RPBE on rescaled r²SCAN geometries (VASP) gives La on Au's site at the coherent twin boundary on (111) in gold in Fm-3m (with respect to the same site in the bulk) (remark: not checked against measurements) a site energy ΔE in a hexagonal (ABA) stacking environment, 0.0 Å from the central plane of the planar defect of -0.066 eV and an E_seg (cubic stacking, 2.4 Å from the fault midplane) of -0.043 eV. r²SCAN (VASP) predicts that interstitial Na at the antiphase boundary on (110) in gallium antimonide in F-43m (charge q = +1, vs. its ground-state bulk site) (remark: not checked against measurements) has an E_seg (1.1 Å from the fault midplane, coordinated by 1 Ga + 3 Sb) of 0.154 eV, an E_seg (1.1 Å from the fault midplane, coordinated by 3 Ga + 1 Sb) of 0.053 eV, an E_seg (3.2 Å from the fault midplane, coordinated by 4 Ga + 6 Sb) of -0.048 eV, a site energy at 3.3 Å from the fault center with 4 Sb neighbors of 0.428 eV, a site energy at 5.4 Å from the fault center with 4 Sb neighbors of 0.284 eV and a site energy at 5.4 Å from the fault center with 4 Ga neighbors of 0.013 eV. PBEsol on rescaled r²SCAN geometries (VASP) predicts that interstitial He at the coherent twin boundary on (111) in aluminum in Fm-3m (most favorable bulk site taken as the zero of energy) (remark: not checked against measurements) has a site energy at 0.0 Å from the fault center with 3 Al neighbors of -0.177 eV. r²SCAN (VASP) gives Al on Ag's site at the coherent twin boundary on (111) in Ag in Fm-3m (relative to its site in the bulk) (remark: not checked against measurements) a site energy ΔE in a hexagonal (ABA) stacking environment, 0.0 Å from the central plane of the planar defect of -0.020 eV, an E_seg (cubic stacking, 2.4 Å from the fault midplane) of 0.001 eV and an E_seg (cubic stacking, 4.8 Å from the fault midplane) of 0.000 eV.